Calculated properties

Compound	System	Theory	Remark	U_eff [eV]
nitrogen incorporated in place of oxygen in a low-density amorphous InGaZnO4 network (mass density 5.24 g/cm³)	original O-site coordination: 1 Ga + 2 In at 1.87, 2.11 and 2.15 Å, respectively	r2SCAN	a learned potential made the glass; not checked against measurements, and a related check on crystals missed; a single hole may be bound too weakly; one site in one model	-0.05